First-principles data

crystal; symmetry; method; ionisation energy of a hydrogen-like donor [meV]; effective Bohr radius of a hydrogenic donor [Å]; effective static dielectric constant seen by a point charge
monoclinic SiTeS; C2/m; r²SCAN+rVV10; 351.7; 3.0; 6.4